First-principles data

A neutral Ag vacancy defect (VAg) (site 2 of 2) in AuAg₃ (I4/mmm) (calculated in a cell of 32 atoms) was studied in r2SCAN, where its average outward breathing displacement of the defect's nearest neighbours equals -0.039 Å and its maximum host-atom displacement Δr_max equals 0.057 Å. Within r2SCAN, a neutral Sc vacancy (14-fold site) in Sc3Pt4In (R-3m) (32-atom cell) is found to have an average outward breathing displacement of the defect's nearest neighbours of -0.056 Å and a maximum host-atom displacement Δr_max of 1.006 Å. A neutral Ru-on-Al antisite defect (RuAl) in RuCoAl (F4̄3m) (calculated in a cell of 24 atoms) was studied in r2SCAN, where its average outward breathing displacement of the defect's nearest neighbours equals -0.054 Å and its maximum host-atom displacement Δr_max equals 0.065 Å. Within r2SCAN+D3(BJ), a neutral S vacancy in Zr5S2Se8 (C2/m) (30-atom cell) is found to have an average outward breathing displacement of the defect's nearest neighbours of 0.366 Å and a maximum host-atom displacement Δr_max of 0.389 Å.